Calculated properties

1. GaB₂N₂P (P3m1, no. 156): LAK calculated smallest valence-to-conduction band gap at the same k-point 1.843 eV
2. NiPtO₄, freestanding sheet, both in-plane lattice constants changed by +4%: PW91 calculated smallest valence-to-conduction band gap at the same k-point 0.597 eV